Simulation summary

Q: What does MACE-MPA-0 (machine-learned potential) give for Mo$_2$RhCo (P4/mmm, no. 123)?
A: The enthalpy of formation is -0.05 eV/atom.

Task: estimate the LDA result for FePtAl$_2$ (P4/mmm, no. 123).
Answer: lowest zone-center optical phonon frequency (negative if imaginary) 137.3 cm-1